YNiIn (P-62m): theory against experiment

Lattice constant a. Calculations give 7.434 Å with r²SCAN. Measurements give 7.486 Å (Fe2P type).

Lattice constant c. Calculations give 3.767 Å with r²SCAN. In the lab it is 3.784 Å (Fe2P type).